Calculated properties

Task: estimate the rev-vdW-DF2 result for trigonal H6KNaRbRh (P3m1).
Answer: volume 16.9 Å³/atom

Q: What does r²SCAN give for tetragonal Sn2Sr (I41/amd)?
A: The volume is 33.1 Å³/atom.

Task: estimate the r²SCAN result for trigonal ordered Sc0.5Al0.5N (P3m1).
Answer: volume 12.4 Å³/atom

Task: estimate the LDA result for NbWMo (P3m1).
Answer: volume 15.7 Å³/atom

Task: estimate the r²SCAN result for monoclinic Fe2NiPt3 (C2/m).
Answer: volume 13.7 Å³/atom

Task: estimate the r²SCAN result for tetragonal As2SiSr (I-42d).
Answer: volume 25.5 Å³/atom

Task: estimate the r²SCAN result for InAl2Ga4P4Sb3 (Cm).
Answer: volume 24.4 Å³/atom

Q: What does PET-MAD-S 1.6 (machine-learned potential) give for tetragonal ordered K0.5Na0.5LiS (P4mm)?
A: The volume is 20.0 Å³/atom.